r2SCAN+rVV10 run on KSn₅Br₁₁ in C2/m, 119Sn nuclear gamma resonance (NGR) spectrum finished: mean isomer shift δ with respect to CaSnO₃ or SnO₂ = 4.01 mm/s
r2SCAN+rVV10 run on Y₃Sn₅Bi₂ in Cmmm, 119Sn nuclear gamma resonance (NGR) spectrum finished: mean isomer shift δ with respect to CaSnO₃ or SnO₂ = 2.34 mm/s
r2SCAN run on stannic oxide in Pnma, 119Sn nuclear gamma resonance (NGR) spectrum finished: mean isomer shift δ with respect to CaSnO₃ or SnO₂ = 0.16 mm/s
r2SCAN+rVV10 run on Li₂Sn₅Cl₁₂ in C2/m, 119Sn nuclear gamma resonance (NGR) spectrum finished: mean isomer shift δ with respect to CaSnO₃ or SnO₂ = 4.20 mm/s
r2SCAN run on YBiSn₂O₇ in Imma, 119Sn nuclear gamma resonance (NGR) spectrum finished: mean isomer shift δ with respect to CaSnO₃ or SnO₂ = 0.12 mm/s
r2SCAN run on Ti₅FeSn₃ in Pbcm, 119Sn nuclear gamma resonance (NGR) spectrum finished: mean isomer shift δ with respect to CaSnO₃ or SnO₂ = 1.69 mm/s
r2SCAN run on YMg₅Sn₆ in C2/m, 119Sn nuclear gamma resonance (NGR) spectrum finished: mean isomer shift δ with respect to CaSnO₃ or SnO₂ = 2.35 mm/s
r2SCAN run on Ti₂Rh₃Sn₂ in R3m, 119Sn nuclear gamma resonance (NGR) spectrum finished: mean isomer shift δ with respect to CaSnO₃ or SnO₂ = 1.41 mm/s
r2SCAN run on Sn₂ClF₃ in P2₁3, 119Sn nuclear gamma resonance (NGR) spectrum finished: mean isomer shift δ with respect to CaSnO₃ or SnO₂ = 3.61 mm/s
r2SCAN run on Ca₃YSn₁₂ in P4/mmm, 119Sn nuclear gamma resonance (NGR) spectrum finished: mean isomer shift δ with respect to CaSnO₃ or SnO₂ = 2.55 mm/s
r2SCAN run on SrNi4Sn6 in I-42m, 119Sn Mössbauer spectrum finished: mean isomer shift δ with respect to CaSnO₃ or SnO₂ = 2.03 mm/s
r2SCAN+rVV10 run on Sn₆TeSe₂S₃ in C2/m, 119Sn nuclear gamma resonance (NGR) spectrum finished: mean isomer shift δ with respect to CaSnO₃ or SnO₂ = 3.53 mm/s
r2SCAN run on La₂Rh₃ZnSn₄ in P-4m2, 119Sn nuclear gamma resonance (NGR) spectrum finished: mean isomer shift δ with respect to CaSnO₃ or SnO₂ = 1.68 mm/s
r2SCAN run on CaMg₃Sn₂ in C2/m, 119Sn nuclear gamma resonance (NGR) spectrum finished: mean isomer shift δ with respect to CaSnO₃ or SnO₂ = 1.91 mm/s
r2SCAN run on YMg3Sn6 in P21/m, 119Sn Mössbauer spectrum finished: mean isomer shift δ with respect to CaSnO₃ or SnO₂ = 2.32 mm/s
r2SCAN run on Sr₂Ag₅Sn₃ in Ibam, 119Sn nuclear gamma resonance (NGR) spectrum finished: mean isomer shift δ with respect to CaSnO₃ or SnO₂ = 1.94 mm/s
r2SCAN run on Sr3Rh2Sn7 in Cmmm, 119Sn Mössbauer spectrum finished: mean isomer shift δ with respect to CaSnO₃ or SnO₂ = 2.16 mm/s
r2SCAN+rVV10 run on Sn₆As₅ in C2/m, 119Sn nuclear gamma resonance (NGR) spectrum finished: mean isomer shift δ with respect to CaSnO₃ or SnO₂ = 2.77 mm/s
r2SCAN run on La₂MgPt₄Sn₃ in P-4m2, 119Sn nuclear gamma resonance (NGR) spectrum finished: mean isomer shift δ with respect to CaSnO₃ or SnO₂ = 1.54 mm/s
r2SCAN run on Ca₃PtSn₅ in P-62m, 119Sn nuclear gamma resonance (NGR) spectrum finished: mean isomer shift δ with respect to CaSnO₃ or SnO₂ = 2.21 mm/s
r2SCAN run on CaAu3Sn3 in P21/m, 119Sn Mössbauer spectrum finished: mean isomer shift δ with respect to CaSnO₃ or SnO₂ = 2.54 mm/s
r2SCAN run on Pd₅Sn₃ in Cmmm, 119Sn nuclear gamma resonance (NGR) spectrum finished: mean isomer shift δ with respect to CaSnO₃ or SnO₂ = 1.64 mm/s
r2SCAN run on Ca2Pt2AlSn3 in Cm, 119Sn Mössbauer spectrum finished: mean isomer shift δ with respect to CaSnO₃ or SnO₂ = 1.87 mm/s
r2SCAN run on CoSn₃ in P2₁/m, 119Sn nuclear gamma resonance (NGR) spectrum finished: mean isomer shift δ with respect to CaSnO₃ or SnO₂ = 2.14 mm/s